Cu2GaO4Sc in No. 12 by r²SCAN => computed band gap 1.68 eV